Simulation summary

r²SCAN run on Al2MgSc (P4/mmm, No. 123) finished: enthalpy of formation = -0.36 eV per atom
r²SCAN run on BaCaCu10 (Pmmm, No. 47) finished: orbital-resolved DOS at EF for Ba 5d (eV⁻¹ per Ba atom) = 0.89, orbital-resolved DOS at EF for Ca 3d (eV⁻¹ per Ca atom) = 0.50, orbital-resolved DOS at EF for Cu 3d (eV⁻¹ per Cu atom) = 0.11
HSE06 run on CoNiSe4 (P2_1/c, No. 14) finished: theoretical band gap = 0.00 eV
r²SCAN run on BiPdSe (P3m1) finished: D(EF) = 0.41 per eV per atom
r²SCAN run on IrNi6Pd (P4/mmm, No. 123) finished: unsigned on-site spin magnetic moment (Ni, w/ SOC) = 0.92 Bohr magnetons, unsigned on-site spin magnetic moment (Ir, w/ SOC) = 0.86 Bohr magnetons, unsigned on-site spin magnetic moment (Pd, w/ SOC) = 0.24 Bohr magnetons, total spin magnetic moment with spin-orbit coupling = 6.22 μB per formula unit
r²SCAN run on Pd4Rb2S17U6 (P4/mnc, No. 128) finished: mean Bader charge on rubidium atoms = 0.85 e, mean Bader charge on palladium atoms = 0.26 e, mean Bader charge on uranium atoms = 2.12 e, mean Bader charge on sulfur atoms = -0.91 e
r²SCAN run on AlRuScZr (P4mm, No. 99) finished: modulus of rigidity = 65.4 GPa, elastic modulus = 167 GPa, Poisson ratio = 0.28, ρ = 6.08 g/cm3, bulk modulus of elasticity = 123 GPa, universal anisotropy index A^U = 0.98
r²SCAN run on MgNTi3 (Cmcm, No. 63) finished: Drude plasma energy ħΩ_p = 2.70 eV, r.m.s. Fermi speed = 2.77 ×10⁵ m/s, ρλ = 19.5 ×10⁻¹⁶ Ω m², minimum plasma energy ħω_p = 2.15 eV, maximum plasma frequency = 3.52 eV, product of resistivity and electron mean free path along the most favourable axis = 11.8 ×10⁻¹⁶ Ω m²
r²SCAN run on AgAl2Zr (P4/mmm, No. 123) finished: K0 = 113 GPa
r²SCAN run on As2CaLaRh5 (P4/mmm, No. 123) finished: D(EF) = 0.42 per eV per atom
r²SCAN run on Y4Ni3Pd (Pm) finished: principal EFG component Vzz at the Pd site = 5.78 ×10²¹ V/m², electric field gradient asymmetry η at the palladium nucleus = 0.90, Pd quadrupolar coupling magnitude = 92.3 MHz, highest ν_NQR(Pd) = 24.8 MHz
r²SCAN run on Cu4HfSc3 (R-3m, No. 166) finished: mean atomic volume = 16.9 Å^3/atom
r²SCAN run on Cu6PtZn2 (C2/m, No. 12) finished: bare intraband plasma frequency ħω_p = 7.20 eV, minimum unscreened plasma energy over polarizations = 5.87 eV, LSPR quality factor −ε′/ε″ (λ = 633 nm) = 1.6, solar absorptance αs (opaque) = 22 %, visible light transmission (VLT) through a 10 nm film = 39 %, hyperbolic bandwidth = 0.00 eV
r²SCAN run on Ba2PtPuO6 (C2/m) finished: net magnetization = 0.14 T
r²SCAN run on ClF2Na (P6_3/mmc, No. 194) finished: effective mass of electrons = 1.00 m0
r²SCAN run on La3Pt8Y (R3m, No. 160) finished: principal EFG component Vzz at the Y site = 0.37 ×10²¹ V/m², electric field gradient asymmetry η at the yttrium nucleus = 0.00